orthorhombic RbCu$_{2}$I$_{3}$ (Pnma), Sr-for-Rb substitution, 1 in every 8 substituted; PET-MAD-S 1.6+D3(BJ) (machine-learned potential); substitution energy E$_{sub}$ -0.52 eV
orthorhombic In$_{3}$AlAs$_{2}$Sb$_{2}$ (Pmm2), Se-for-As substitution (next to 4 In), 1 in every 8 substituted; PET-MAD-S 1.6+D3(BJ) (machine-learned potential); substitution energy E$_{sub}$ -0.38 eV
stannite Cu2ZnGeS4, Nb replacing Zn (Nb_Zn), site fraction 1/5; LDA (remark: doubtful: it includes the strain energy of another functional's geometry); substitution energy E$_{sub}$ 1.24 eV
orthorhombic MnAl$_{2}$ (Cmcm), Pb-for-Al substitution (next to 6 Al and 6 Mn), 1 in every 24 substituted; GGA-PBEsol (remark: not the ground state); substitution energy E$_{sub}$ 2.29 eV
NiAs-type SnCu (P63/mmc), Ag substituting for Cu, 1 in 16; HSE; substitution energy E$_{sub}$ 0.33 eV
tetragonal BaLu$_{2}$O$_{4}$ (I4$_{1}$/amd), P-for-O substitution, 1 in every 16 substituted; r2SCAN+D3(BJ) (remark: doubtful: it includes the strain energy of another functional's geometry); substitution energy E$_{sub}$ 6.10 eV
spinel Ni$_{2}$GeO$_{4}$, Rh-for-Ge substitution, 1 in every 4 substituted; r2SCAN+rVV10; substitution energy E$_{sub}$ 4.87 eV
Al (I4/mmm), V substituting for Al, 1 in 36; AM05 (remark: doubtful: it includes the strain energy of another functional's geometry); substitution energy E$_{sub}$ -0.50 eV